First-principles data

crystal; symmetry; system; theory; remark; result
the aqueous cleavage of the Si-N bond of Si(OH)3-NHCH3 (a cluster model of SiCN) by OH⁻; -; 3 further explicit waters, etchant at 1 mol/L, an alternative to the lowest path found, associative path; ωB97M-V/SMD//B3LYP-D4; "this method missed its lab check; ωB97M-V's Si-N barriers are far below those from measured etch rates"; Gibbs free energy barrier at 25 °C (largest rise from the reactants or any preceding minimum) 52.7 kJ mol⁻¹
Ge(111) surface covered with adsorbed hydrogen; -; "reaction SnCl4(g) + H* → SnCl3* + HCl(g) (exchange with a surface group; the two bonds swap partners) at a surface Ge atom, 1.25 nm² cell"; transition-state theory on r2SCAN+rVV10; "not checked against measurements; a lower path may exist"; "log10 r (r in s⁻¹ per free site), from the gas phase at 1 Torr and 300 °C -8.1; log10 r (r in s⁻¹ per free site), from the gas phase at 1 Torr and 400 °C -6.5; log10 r (r in s⁻¹ per free site), from the gas phase at 1 Torr and 500 °C -5.4; log10 of the surface reaction rate constant in s⁻¹, starting from the adsorbed state, at 300 °C 0.6; log10 of the surface reaction rate constant in s⁻¹, starting from the adsorbed state, at 400 °C 2.5; log10 of the surface reaction rate constant in s⁻¹, starting from the adsorbed state, at 500 °C 3.9"
deprotonation of [Zn(C6H5N3)(H2O)5]²⁺ in water to give [Zn(C6H4N3)(H2O)5]⁺ and H⁺; -; ligand, in any protonation state: benzotriazole; r2SCAN-D4/SMD//B3LYP-D4 with 12 explicit outer waters; "the same calculation in ωB97M-V/SMD missed its lab check; the method's mean absolute error on like measurements is 2.6 log units"; pK_a at 25 °C 1.8
CH3NCH(ads) → CH2NCH(ads) + H(ads) on Al-terminated θ-phase CuAl2(001); -; -; harmonic transition-state theory on optB88-vdW//rev-vdW-DF2; the same calculation in rev-vdW-DF2 missed its lab check on barriers; "log10(k1/s⁻¹), forward step, T = 200 °C 4.4; log10(k1/s⁻¹), forward step, T = 300 °C 5.8; log10(k1/s⁻¹), forward step, T = 400 °C 6.7; log10 of the reverse rate coefficient in s⁻¹ per surface site at 300 °C, for unit coverages of the reacting species 8.2"
Ge(100)-(2×1), with one H on each dimer atom versus amorphous SiO2 with 4.1 OH per nm²; -; initial uptake of GeH4 with no inhibitor, precursor at 10 Pa; transition-state theory on r2SCAN+rVV10 (no better than guessing on published processes); "this method missed its lab check on sticking probabilities; first steps on ideal surfaces, not a film's selectivity; one patch of a glass that a learned potential made; the reference surface relaxed to a lower form; the slab has a lower form; this approach missed its lab check on selectivity"; "uptake-rate ratio of hydrogen-passivated germanium to SiO2 at 400 °C (log10 scale) -0.9; uptake-rate ratio of hydrogen-passivated germanium to SiO2 at 500 °C (log10 scale) -0.6; uptake-rate ratio of hydrogen-passivated germanium to SiO2 at 600 °C (log10 scale) -0.4"
Al3Nb; I4/mmm; Nb on Al's site paired with interstitial Al, lowest such form found, D022 structure; PBEsol + dilute-defect thermodynamics; not checked against measurements; "effective defect formation energy E_f,eff from the local Arrhenius slope of concentration at 300 °C, stoichiometric compound 6.19 eV; effective defect formation energy E_f,eff from the local Arrhenius slope of concentration at 300 °C, off-stoichiometric with 0.2 at.% excess Al 7.93 eV; effective defect formation energy E_f,eff from the local Arrhenius slope of concentration at 300 °C, off-stoichiometric with 0.2 at.% excess Nb 4.88 eV"
V_O in amorphous Ga-Zn-O (Ga:Zn = 5:1 at. ratio); -; 174-atom sample no. 6, Fermi level at the conduction band minimum, against ½O2; HSE06 (relaxed in HSE06); "a learned potential made the glass; not checked against measurements"; combined formation (lowest) and long-range migration energy, E_f + Eb, in the +2 charge state 5.46 eV
gas-phase reaction Rh(acac)(COD) + SiH2Cl2 → RhH(SiHCl2)(acac)(COD); -; acac: acetylacetonate, cod: 1,5-cyclooctadiene; ωB97M-V//ωB97X-D3(BJ); -; "κ_Eckart (highest TS, 100 °C) 1; κ_Eckart (highest TS, 200 °C) 1; κ_Eckart (highest TS, 300 °C) 1; κ_Eckart (highest TS, 400 °C) 1"
one vanadium atom on an unsupported 1T-phase ZrS2 monolayer with one sulfur vacancy on the upper side; -; -; r2SCAN+rVV10; "not checked against measurements; assumes that the spin changes freely"; "permeation barrier through the sheet from the upper side, relative to the adsorption site where the atom lands 1.88 eV; penetration barrier from below, relative to the landing site 2.41 eV"
a-HfO2 with a surface OH coverage of 6.7 per nm²; -; "reaction OH* + PhPO3H2 → C6H6O3P* + H2O (with further changes of bonds; PhPO3H2 = phenylphosphonic acid), 1.19 nm² cell"; r2SCAN+rVV10; "one patch of a glass that a learned potential made; other bonds change too"; interatomic distance across the newly formed Hf–O bond in the relaxed product 2.07 angstrom
Mg(SiH3) + Cl⁺ dissociation channel of isolated Mg(SiH3)Cl⁺; -; -; ωB97M-V//ωB97X-D3(BJ); not checked against measurements; reaction energy for dissociation at 0 K 8.82 eV
fluorinated hexagonal wurtzite (P6_3mc) ZnO(10-10) with 11.9 F/nm²; -; reaction Zn* + F* + HNMe2(g) → Zn(NMe2)* + HF(g) at a top Zn atom (originally bonded to 4 F and 1 O), 1.34 nm² cell; r2SCAN+rVV10; "not checked against measurements; the surface is metastable, as it has a lower form"; ΔE_uptake of the ligand -0.06 eV
gas-phase reaction e + PFBr → PBr + F⁺ + 2e; -; -; PBE0-D3(BJ)//ωB97X-D3(BJ); not checked against measurements; thermochemical reaction threshold ΔE(0 K) 22.13 eV
nonpolar Pbcn phase of HfO2 with 6.25% of the cations replaced by Al, 3.12% by Ti and 1.56% of the O atoms removed for charge neutrality; -; stress-free, one quasi-random Hf29Al2TiO63 cell; r2SCAN+rVV10; -; "effective coordination number of Al 5.4; average bond length lav of Al 1.908 angstrom; effective coordination number of Hf 5.7; average bond length lav of Hf 2.075 angstrom; effective coordination number of Ti 5.6; average bond length lav of Ti 1.957 angstrom"
cyclo-C(CH2CH3)CH2CH2CH2CH adsorbed on Ru(10-15); -; -; rev-vdW-DF2; this method missed its lab check on binding energies; "ΔG of adsorption at 200 °C and a pressure of 10 Pa, harmonic adsorbate model -0.83 eV; ΔG of adsorption at 300 °C and a pressure of 10 Pa, harmonic adsorbate model -0.54 eV; ΔG of adsorption at 400 °C and a pressure of 10 Pa, harmonic adsorbate model -0.25 eV"
Co adatom on bare TiC(100); -; -; r2SCAN+rVV10; this method missed its lab check on barriers; minimum activation energy for surface diffusion by hopping 0.118 eV